First-principles data

CpHf(NMe2)3 adsorbed on clean Rh(111) (coverage 1.01 per nm², intact) was studied in rev-vdW-DF2 (remark: partly dissociated, with a bond stretched by over 18%), where its shortest bond length between an Hf atom of the adsorbate and an Rh atom of the surface equals 2.62 Å.